orthorhombic Ti$_2$O$_3$ (space group No. 61) / r²SCAN+U / largest atomic moment 0.65 μB / magnetisation 0.00 T / lead of parallel spins over the best other order -14 meV per magnetic atom
orthorhombic AlGe$_8$Sb (space group No. 44) / r²SCAN+rVV10 / volume 23.9 Å³ per atom